Task: estimate the r2SCAN+rVV10 result for the band of the rock of NH2 bonded to Si (mixed with the Si-N stretch of NH2 bonded to Si; the higher in wavenumber of 2 such; 4 modes per cell) at the reacting site after the step N-MoF5* + NH3 → N-MoF4(NH2)* + HF (earlier: MoF6 binds at N-H and loses F as HF; one surface proton had also moved) on β-Si₃N₄(0001) with 6.0 NH₂/nm² and 6.0 NH/nm² (cell covering 1.5 square nanometres) (remark: such values missed their lab check in r2SCAN+rVV10; the product may have lower forms; less sure, as it couples to atoms that were held).
Answer: intensity-weighted ⟨ν̃_harm⟩ 892 cm^-1 and harmonic frequency with H replaced by D 720 cm^-1

Q: What does r2SCAN on r2SCAN+rVV10 geometries give for intact adsorbed trimethyl(pyrrolidino)silane on hydroxyl-covered (0001) face of alpha-Al₂O₃ bearing 15.3 bridged OH groups per square nanometre (surface concentration Γ = 0.73 nm⁻²)?
A: The adsorbate-induced VL shift vs. the surface before adsorption is -0.07 eV.